Calculated properties

1. Be-Zr co-doped wurtzite GaN with 8.33% Be and 8.33% Zr on the cation sites, zero pressure, one Ga40Be4Zr4N48 SQS, single-domain state: DFT-LDA (remark: the same calculation in r2SCAN+rVV10 missed its lab check) d33 piezoelectric coefficient 4.5 pm/V, d31 piezoelectric coefficient -2.1 pm/V, d15 piezoelectric coefficient -3.6 pm/V, film piezoelectric modulus d33,f under substrate clamping, along c 3.17 pm/V
2. RuF on Ru(0001) with 5.9 preadsorbed I atoms per nm², cell cross-section 1.02 nm^2: rev-vdW-DF2 (remark: this method missed its lab check on clean surfaces) ΔEf (vs. Ru(s), HF(g), H2(g)) 1.08 eV, shift in adsorption energy vs. the clean surface (positive if weaker) 0.83 eV
3. α-aluminium oxide in R-3c, (Ga_Al + C_Al) complex, charge +1, atom: C with 3 O at 1.30 Å, part of the defect: r2SCAN ΔSCF (remark: such values missed their lab check) initial-state term of ΔEB(C 1s) (reference: C on the Al site, defect charge +1) -0.04 eV
4. a-SiO2 with a surface OH coverage of 4.1 per nm², reaction O-H* + Hf(NEtMe)4 → O-Hf(NEtMe)3* + HNEtMe (Hf(NEtMe)4 = tetrakis(ethylmethylamido)hafnium) at a full inhibitor layer of (dimethylamino)trimethylsilane (bound by SiMe3(NMe2) + H* → SiC3H9* + C2H7N; 2.8 per nm²), less one molecule per cell,, 10 Pa gas pressure, 1.45 nm² cell: transition-state theory on ωB97M-V//r2SCAN+rVV10 (remark: not checked against measurements; from a constrained structure, not a true saddle; one patch of a glass that a learned potential made; the slab has a lower form; with estimated vibrations) log10 of the net rate per site in s⁻¹ at 150 °C, ignoring competing reactions -1.6, log10 of the net rate per site in s⁻¹ at 250 °C, ignoring competing reactions -2.8, log10 of the net rate per site in s⁻¹ at 350 °C, ignoring competing reactions -3.6
5. the gas-phase dissociative ionization e⁻ + n-Si4H10 → SiH3SiH2SiH2 + SiH3⁺ + 2 e⁻, parent molecule: tetrasilane: B2GP-PLYP-D3(BJ)//ωB97X-D3(BJ) (remark: not checked against measurements) 0 K thermochemical threshold energy 11.15 eV
6. Cl-terminated Si(100)-(2×1), one Cl per dimer atom, etch step (*Ge)(*Si)(*SiCl)SiCl + Cl2(g) → (*Ge)(*Si)SiCl2 + *SiCl2 (Cl2 breaking the Si-Si dimer bond; Ge in place of one of the site's Si neighbours), 1.18 nm^2 surface supercell: r2SCAN+rVV10 (remark: not checked against measurements) adsorption energy of the reactant in the initial state, negative when bound -0.18 eV, product energy with respect to the separated reactants -1.66 eV
7. pair of Ru(0001) electrodes separated by amorphous Al2O3, Al atom (bonded to 4 O at 1.74 to 1.77 Å; 4.4 Å into the amorphous Al2O3 from the electrode's outer plane) in a stack: LAK ΔSCF on r2SCAN geometries (remark: atoms' shifts narrowly missed their lab check; one small model of the interface; the stack has a lower, rebuilt form; the oxide's binding energies are probably too high) Al 2p binding energy relative to the Fermi level, calibrated to one measured line 75.18 eV
8. Si–O bond rupture in the Si(NHSiH3)(OSiH3)(OH)-OSiH3 cluster model of silicon oxynitride on reaction with H2O in aqueous medium, associative pathway in pure water, 3 extra explicit H2O: PBE0-D3(BJ)/SMD//B3LYP-D4 (remark: this method missed its lab check) ΔG of the reactant complex vs. separated reactants (25 °C) 9.5 kJ mol⁻¹, Gibbs free energy at 25 °C of adduct intermediate Int1 referenced to the infinitely separated reactants 49.5 kJ mol⁻¹, relative Gibbs energy of the adduct INT2 (25 °C, separated reactants as zero) 76.3 kJ mol⁻¹, ΔG(INT3, adduct) vs. separated reactants at 25 °C 73.6 kJ mol⁻¹, Gibbs free energy of the product complex relative to the separated reactants at 25 °C 23.5 kJ mol⁻¹